Task: estimate the PBEsol result for ScZnAlO4 in R3m (remark: without LO-TO splitting).
Answer: highest zone-center phonon 695 cm⁻¹

Task: estimate the PBE result for RuNiAl2 in P4/mmm (remark: without LO-TO splitting).
Answer: highest zone-center phonon 372 cm⁻¹

Task: estimate the SevenNet-l3i5 (machine-learned potential) result for C1 N4 Zr5 in I4/mmm (remark: without LO-TO splitting).
Answer: highest zone-center phonon 518 cm⁻¹

Task: estimate the LDA result for Ge2 Hf1 Ti1 in Amm2 (remark: without LO-TO splitting).
Answer: highest zone-center phonon 282 cm⁻¹

Task: estimate the PBEsol result for Hf2 N2 S1 in P63/mmc (remark: without LO-TO splitting).
Answer: highest zone-center phonon 634 cm⁻¹

Q: What does PBEsol give for Fe2CoAl in P4/mmm (remark: without LO-TO splitting)?
A: The highest zone-center phonon is 333 cm⁻¹.

Q: What does PBE give for Ga1 K3 P2 in C2/c (remark: without LO-TO splitting)?
A: The highest zone-center phonon is 462 cm⁻¹.

Q: What does MACE-MPA-0 (machine-learned potential) give for HfTa2Mo2C5 in C2/m (remark: without LO-TO splitting)?
A: The highest zone-center phonon is 642 cm⁻¹.